Calculated properties

When Ta3Te2 in I4/mmm is calculated with r²SCAN+rVV10, the bulk modulus is 69 GPa.